First-principles data

| Compound | Case | Functional | Remark | Relative energy (polar Pca2_1 phase = 0) [meV per formula unit] |
|---|---|---|---|---|
| non-polar orthorhombic Hf0.5Zr0.5O2 (space group Pbcn) co-doped with 6.25 cat.% Y and 3.12 cat.% W | unstressed, disorder represented by a single Zr15Hf14Y2WO64 quasirandom cell | HSE06 on r2SCAN+rVV10 geometries | not checked against measurements | 16.2 |
| antipolar orthorhombic (Pbca) ZrO2 with N on 1.56% of the anion sites and H on 1.56% of the anion sites | stress-free, Zr32O62NH cell | GGA-PBEsol | not checked against measurements | -10.2 |